Simulation summary

HSE06 + one-dimensional multiphonon theory run on monoclinic hafnium dioxide, Se dopant on an O site (Se_O), O site in a shell of 3 Hf, mean radius 2.08 Å, charge states +4 and +3 with net moments of 0 μB and 1 μB respectively, the +4 state being metastable (remark: it has rearranged away from the named sites; one charge is never the lowest (negative U); the host also self-traps holes; the repulsion is overstated; such values missed their lab check badly, and real capture can be far faster) finished: direct multiphonon capture cross-section at 300 K (hole capture at charge +3) = 1.8e-21 cm², direct multiphonon capture cross-section at 150 K (hole capture at charge +3) = 1.5e-23 cm², direct multiphonon capture cross-section at 450 K (hole capture at charge +3) = 1.6e-20 cm², direct multiphonon capture coefficient at 300 K (hole capture at charge +3) = 1.2e-14 cm³/s, activation energy of the capture cross-section near 300 K (hole capture at charge +3) = 0.15 eV
r2SCAN + one-dimensional multiphonon theory with HSE06 coupling run on β-Si3N4 (P63/m), Pd on Si's site, net spin 2 μB at charge 0 and 3 μB at charge -1 (remark: the spin is unsure; a lower electronic state was found; other routes probably dominate; such values missed their lab check badly, and real capture can be far faster) finished: direct multiphonon capture cross-section at 300 K (hole capture at charge -1) = 1.3e-15 cm²